crystal & space group & functional & remark & energy of mixing ΔE$_{mix}$ (reference states: Hg$_{2}$Br$_{3}$I and Hg$_{2}$Cl$_{3}$I, both in space group Pmm2) [meV/atom] \\
\hline
Hg$_{4}$Br$_{3}$Cl$_{3}$I$_{2}$ & Fmm2, #42 & PBEsol+D3(BJ) & doubtful: it includes the strain energy of another functional's geometry & 4.026 \\